Calculated properties

## ZrSn3S8 (space group R-3m, #166)
PBE results
remark: doubtful: it includes the strain energy of another functional's geometry
ΔH_f: -0.6 eV/atom